Simulation summary

| crystal | system | theory | remark | result |
|---|---|---|---|---|
| PbTiO₃ perovskite | (110) layer biaxially strained by +2%, P1 space group, pseudocubic a axis no longer than b | DFT-PBEsol | not checked against measurements | mean polar displacement of Ti along a 0.037 Å; mean polar displacement of Ti along b 0.305 Å; mean polar displacement of Ti along c 0.159 Å |
| anatase TiO2 with 1 Sb for Ti and 1 N for O in 16 formula units | lowest arrangement found, stress-free, space group Pm, the ideal anatase cell's axes a ≤ b | DFT-PBEsol | not checked against measurements; includes local shifts around the defects | mean polar displacement of Ti along a 0.000 Å; mean polar displacement of Ti along b 0.001 Å; mean polar displacement of Ti along c 0.009 Å; ionic polarization from formal charges 1.5 μC/cm² |
| RP-type layered perovskite Ba₄Ti₃O₁₀ | stress-free, space group Fmm2, the ideal Ruddlesden-Popper cell's axes a ≤ b | DFT (LDA) | not checked against measurements | mean polar displacement of Ti along a 0.058 Å; mean polar displacement of Ti along b 0.058 Å; mean polar displacement of Ti along c 0.000 Å |
| a (110) superlattice of perovskite BaTiO3 and BaZrO3 | 1 and 1 cation planes in turn, stress-free, space group P4mm, pseudocubic axes a ≤ b | r2SCAN+rVV10 | not checked against measurements | mean polar displacement of Ti along a 0.000 Å; mean polar displacement of Ti along b 0.000 Å; mean polar displacement of Ti along c 0.211 Å |
| layered perovskite Sr₅Ti₄O₁₃ (Ruddlesden-Popper type) with Pb occupying 1 of the Sr sites in every 2 formula units | zero-stress equilibrium, P1 structure, high-symmetry RP parent axes a ≤ b | DFT (LDA) | not checked against measurements; includes local shifts around the defects | mean polar displacement of Ti along a 0.001 Å; mean polar displacement of Ti along b 0.014 Å; mean polar displacement of Ti along c 0.010 Å |
| TiO₂:Y,W (rutile, 2 Y_Ti + 1 W_Ti in 16 f.u.) | lowest-energy configuration found, relaxed to zero stress, space group P1, parent rutile axes with a ≤ b | DFT (LDA) | not checked against measurements; the rutile cell can't hold a distortion that may lower it; undoped rutile TiO2 comes out much too soft; includes local shifts around the defects | mean polar displacement of Ti along a 0.011 Å; mean polar displacement of Ti along b 0.003 Å; mean polar displacement of Ti along c 0.054 Å |
| (Ca, Hf) co-substituted perovskite SrTiO₃ (4 Ca on Sr sites and 4 Hf on Ti sites per 8 formula units) | single SQS, zero stress, space group P1, pseudocubic axes with a ≤ b ≤ c | DFT (LDA) | not checked against measurements; the perovskite cell's tilts and polarity may come from its cation order; omits the quantum motion that keeps real SrTiO3 non-polar; includes local shifts around the defects | mean polar displacement of Ti along a 0.019 Å; mean polar displacement of Ti along b 0.076 Å; mean polar displacement of Ti along c 0.029 Å |
| (Nd, Al) co-substituted perovskite SrTiO₃ (6 Nd on Sr sites and 6 Al on Ti sites per 8 formula units) | one quasi-random cell, stress-free, space group Amm2, pseudocubic axes a ≤ b ≤ c | DFT-PBEsol | not checked against measurements; omits the quantum motion that keeps real SrTiO3 non-polar; includes local shifts around the defects | mean polar displacement of Ti along a 0.000 Å; mean polar displacement of Ti along b 0.016 Å; mean polar displacement of Ti along c 0.016 Å; ionic polarization from formal charges 0.9 μC/cm² |